DFT-PBEsol predicts that Si5C3SnGe (Cm, #8) has a heat of formation of 0.1 eV per atom.
DFT-PBEsol gives Ag4Ta2AsPO12 (P1) a heat of formation of -1.6 eV per atom.